Computed values

Crystal	Space group	Case	Theory	Remark	Result
transition-state structure for B diffusing into the Rh(110) slab	-	1.6 B atoms per nm², between the lowest-energy surface and subsurface (depth ≤ 2.15 Å) sites	rev-vdW-DF2	-	height of the boron atom over the uppermost atoms of the pristine surface -0.02 angstrom; minimum B–Rh interatomic distance 1.90 angstrom; Bader charge of the boron atom 0.54 e
amorphous Al2O3 on amorphous InGaZnO4	-	added F atom (bonded to 2 Al at 1.76 to 1.98 Å with an angle of 113°; 4.2 Å into the amorphous Al2O3 from the interface) at an O vacancy with added 2 F (charge 0; 5.6 Å into the amorphous Al2O3 from the interface) in a stack	PBEsol ΔSCF on HSE06 geometries	atoms' shifts narrowly missed their lab check; one small model of the interface	core-level F 1s binding energy (on a scale that puts the mean O 1s line of the amorphous Al2O3 at 531 eV, calibrated to one measured line of each element) 685.81 eV
clean InP(111)A-2×2	-	reaction SiH4(g) → SiH3* + H* (dissociative adsorption; SiH3 goes to the P atom and H to the In atom) at two bonded surface atoms (bare In and bare P), 1.80 nm² cell	transition-state theory on r2SCAN+rVV10	this method missed its lab check on barriers	log10 of the rate in s⁻¹ per unoccupied site for gas-phase reactant at 1 Torr crossing the barrier at 400 °C -3.0; log10 of the rate in s⁻¹ per unoccupied site for gas-phase reactant at 1 Torr crossing the barrier at 550 °C -1.9; log10 of the rate in s⁻¹ per unoccupied site for gas-phase reactant at 1 Torr crossing the barrier at 700 °C -1.1; log10[k(400 °C)/s⁻¹], starting from the adsorbed state 4.1
gaseous IrI(CO)	-	name: carbonyliodoiridium	binary-encounter-Bethe (BEB) theory on G0W0 levels//ωB97X-D3(BJ)	not checked against measurements; a ground state's spin is unsure	electron collisional ionisation rate coefficient in a Maxwellian plasma with kT_e = 2 eV 8.1e-16 m³/s; electron collisional ionisation rate coefficient in a Maxwellian plasma with kT_e = 3 eV 5.4e-15 m³/s; electron collisional ionisation rate coefficient in a Maxwellian plasma with kT_e = 5 eV 2.9e-14 m³/s; electron collisional ionisation rate coefficient in a Maxwellian plasma with kT_e = 10 eV 1.3e-13 m³/s
the gas-phase dissociation Zr(NMe2)3(SMe) → Zr(NMe2)3 + SMe	-	-	PBE0-D3(BJ)//ωB97X-D3(BJ)	not checked against measurements	0 K bond dissociation energy 3.77 eV
H-decorated V_O near the interface of SiO2 on Si0.75Ge0.25(110) strained to match Si	-	within non-crystalline SiO2, 0.3 Å from interface no. 1	HISS	one site in one model; the same calculation in HSE06 missed its lab check	trap energy ET − EV for the +1/0 transition, with respect to the Si0.75Ge0.25 valence band 0.56 eV; trap energy ET − EV for the 0/-1 transition, with respect to the Si0.75Ge0.25 valence band 1.14 eV
amorphous In-Ga-Zn oxide (In:Ga:Zn = 2:3:1)	-	Zn atom (neighbours O at 1.92, 1.98, 2.08 and 2.11 Å; nearest metal Zn at 2.87 Å), defect-free, quenched sample 8	LAK ΔSCF on r2SCAN geometries	not checked against measurements; a learned potential made the glass	Zn 2p chemical shift in binding energy, referenced to the average of all Zn sites in the defect-free film 0.16 eV
4H-SiC	P63mc	As on Si's site next to S on C's site, 4H polytype, charge +1, on the Si site with 4 C at 1.89 to 1.90 Å and the C site with 4 Si at 1.88 to 1.90 Å, atom: As with 3 C at 1.92 Å, 3 Si at 2.51 to 2.52 Å and 1 S at 2.67 Å, part of the defect	r²SCAN	-	QTAIM atomic charge of As in the ground state 0.66 e
hydroxylated α-Al2O3(0001), with 15.3 bridging OH per nm²	-	reaction O-Ta(NtBu)(NEt2)2* + H2O → O-Ta(NtBu)(NEt2)(OH)* + HNEt2 (co-reactant's ligand exchange; following O-H* + Ta(NtBu)(NEt2)3 → O-Ta(NtBu)(NEt2)2* + HNEt2; the grafted Ta is bonded to one O and two OH of the surface), calculated in a cell of 1.37 square nanometers	transition-state theory on r2SCAN+rVV10	this method missed its lab check on barriers; a higher saddle may lie on the way; a lower path may exist	log10 of the gas-surface reaction rate per available site (s⁻¹) at a reactant partial pressure of 1 Torr and 100 °C -5.5; log10 of the gas-surface reaction rate per available site (s⁻¹) at a reactant partial pressure of 1 Torr and 200 °C -4.0; log10 of the gas-surface reaction rate per available site (s⁻¹) at a reactant partial pressure of 1 Torr and 300 °C -2.9; log10 of the gas-surface reaction rate per available site (s⁻¹) at a reactant partial pressure of 1 Torr and 400 °C -2.2; base-10 log of the elementary-step rate constant, in s⁻¹, from the adsorbed initial state at 100 °C -4.8; base-10 log of the elementary-step rate constant, in s⁻¹, from the adsorbed initial state at 200 °C -1.1
amorphous phase of In-Ga-Zn-O with 2:1:2 cation stoichiometry	-	Zn atom (bonded to 3 O and 1 H; to 4 O without the defect; 1.71 Å from the defect) at an O vacancy with one H 2.3 Å away (charge -1; as H on metal; the missing O was bonded to 2 In and 1 Zn; the metals nearest to the vacant site are In at 1.6 Å, In at 1.8 Å, Zn at 2.3 Å, Zn at 2.8 Å and Zn at 3.3 Å)	HSE06 on r2SCAN geometries	such values missed their lab check; a learned potential made the glass; metals trap two of the electrons, and in HSE06 such forms are almost never as stable as charge +1	⁶⁷Zn quadrupolar coupling constant C_Q 34.1 MHz
bare wurtzite ZnO(10-10)	-	etch step (*Cl)2(*O)2(*OH)Zn → the surface without it + ZnCl2(g) (ZnCl2 leaving; once the site has reacted with 2 HCl), 1.34 nm² cell	HSE06-D3(BJ)//r2SCAN+rVV10	not checked against measurements	reaction energy to separated products 3.37 eV
the fourth intermediate in the aqueous cleavage of the Si-N bond of Si(NH2)2F-N(SiH3)2 (a cluster model of silicon nitride) by water (helped by NH3)	-	3 further explicit waters, etchant at 1 mol/L, associative path; at this point: adduct	B3LYP-D4/C-PCM	-	length of the Si–N bond to the leaving group 1.746 angstrom; silicon–oxygen distance in the new bond 1.631 angstrom; ∠(new ligand–central atom–leaving group) 118 deg
one Ti atom on free-standing single-layer trigonal-prismatic (1H) MoS2 with one top-face S vacancy, at 4% biaxial tensile strain	-	adatom arriving from the upper side, at its relaxed position	r2SCAN+rVV10	-	Ti Bader charge 1.18 e; Hirshfeld magnetic moment of Ti 0.00 μB; net spin moment 0.0 μB; nearest-neighbor Ti–Mo distance 2.55 angstrom; nearest-neighbor Ti–S distance 2.69 angstrom
gas-phase dissociative electron attachment e⁻ + NbF5(NMe3) → NbF4(NMe3) + F⁻	-	-	B2GP-PLYP-D3(BJ)//ωB97X-D3(BJ)	not checked against measurements	thermochemical threshold Eth(0 K) 2.04 eV
the aqueous cleavage of the Si-N bond of SiF3-NHSiH3 (a cluster model of silicon nitride) by HF	-	1 further explicit water, etchant at 1 mol/L, associative path	PBE0-D3(BJ)/SMD//B3LYP-D4	this method missed its lab check; the change with temperature is unreliable; rough, as its top isn't a saddle; ωB97M-V's Si-N barriers are far below those from measured etch rates	log₁₀(k_TST/s⁻¹) per bond (80 °C, [etchant] = 1 M) 3.8
RuAl	Pm-3m	N-N pair (interstitial N), CsCl type structure, 108-site supercell	PBEsol on rescaled r2SCAN geometries	not checked against measurements	binding energy of the lowest-energy configuration found (positive = attractive) -0.047 eV
single Cl atom on bare low-quartz SiO2(0001) whose surface is closed by siloxane bridges	-	-	transition-state theory on r2SCAN+rVV10	this method missed its lab check on barriers; the search for paths was incomplete; the prefactor is assumed, and may be tenfold off; only a scale, as the barrier is under 3 kT	jump rate per path along the easiest diffusion direction at 25 °C 4.4e+11 s⁻¹; jump rate per path along the easiest diffusion direction at 100 °C 9.4e+11 s⁻¹; jump rate per path along the easiest diffusion direction at 250 °C 2.4e+12 s⁻¹; jump rate per path along the easiest diffusion direction at 400 °C 4.3e+12 s⁻¹
the reaction Ni(tmeda)Cl* + Al(C2H5)3Cl* → Ni(tmeda)(C2H5)Cl* + Al(C2H5)2Cl* on Al-terminated NiAl(100)	-	tmeda: tetramethylethylenediamine	r2SCAN+rVV10//rev-vdW-DF2	this method puts whole depositions too far uphill; a bond is so stretched that an adsorbate may be little more than its pieces; a pose with a barely broken bond is lower	reaction energy with each species adsorbed separately 1.78 eV
amorphous Ga-Zn mixed oxide with a molar Ga-to-Zn ratio of 1:2	-	Zn atom (bonded to 4 O; 3.26 Å from the defect) at interstitial H (charge -1; as H on metal; nearest metals Zn at 1.7 Å, Zn at 1.8 Å, Zn at 1.9 Å, Zn at 2.6 Å and Zn at 3.3 Å)	r²SCAN	not checked against measurements; a learned potential made the glass; usually not the lowest form at this charge; without the cell's charged background, about 0.2 eV higher per unit of positive charge; with the core hole its sign may differ	initial-state chemical shift of the Zn 1s binding energy from its mean in the defect-free film -0.49 eV; initial-state chemical shift of the Zn 1s XPS binding energy from the same atom's defect-free value -0.08 eV
Si2Cl6 adsorbed on silicon-terminated PtSi(011) (lattice axes b < a < c) with a precoverage of 17.7 Pt per nm²	-	1.58 nm² of surface per periodic cell	optB88-vdW//rev-vdW-DF2	the same calculation in rev-vdW-DF2 missed its lab check on clean surfaces	adsorption energy E_ads (negative = bound) -0.94 eV
HfZrO4	Pc	Sr on Hf's site next to interstitial H, polar orthorhombic phase, Hf and Zr in alternate (001) planes, charge 0, spin 1/2, about C1 symmetry, nucleus: Zr with 7 O at 2.02 to 2.29 Å, 4.02 Å from the atom with the most spin	r2SCAN on HSE06 geometries	this charge is never the stable one; the isotropic part is numerically unsure by about 3 MHz; the isotropic part lacks core polarization; in a test radical the isotropic part was over 25% off the all-electron value	isotropic component of the ⁹¹Zr hyperfine tensor -14.7 MHz
InAlP2	P-4m2	Pd_In	HSE	-	closest palladium–phosphorus distance, charge state -2 2.36 angstrom; Pd off-site displacement, q = -2 0.04 angstrom
bare Ta(110)	-	intact adsorbed SiMe2(NMe2)2, coverage 0.81 per nm²	r2SCAN on r2SCAN+rVV10 geometries	at best metastable, as a reacted form is lower	post-adsorption work function φ 3.08 eV
HfB2	P6/mmm	vacancy-mediated migration of Li, substituting for Hf, as a complex with a vacant Hf site	PBEsol on r2SCAN geometries	not checked against measurements; may not be converged with the cell's size	vacancy–solute binding energy, positive for attraction -0.57 eV